crystal & space group & theory & electron-phonon resistivity at 300 K [μΩ-cm] & observed \\
\hline
L12 Ag$_3$Mg & Pm$\bar{3}$m, No. 221 & PBEsol & 3.0 & - \\
LaS (lanthanum monosulfide) & P6$_3$/mmc, No. 194 & r²SCAN & 40.2 & LaS (NaCl type, Fm-3m): resistivity = 30 μΩ cm \\